Computed values

At the revPBE0 level, CoMnO₃ [R3] (keeping the CoNbO₃ lattice) shows a magnetization M of 0.6 μB per atom. Experimentally, unstrained CoMnO3 (ilmenite, R-3) has a saturation moment per atom of 0.144 μB (extrapolated to 0 K and infinite field). According to DD-RSH-CAM, Sc₄Se₃SCl₄ [Fmm2] ((001) in-plane biaxial strain of -1%) has a computed direct band gap of 3.083 eV.